Q: What does r2SCAN meta-GGA give for LiSnRuO4 in Imma?
A: The magnitude of the Ru spin magnetic moment with spin-orbit coupling is 0.25 μB and the net μ_spin (SOC) is 0.37 μB per formula unit.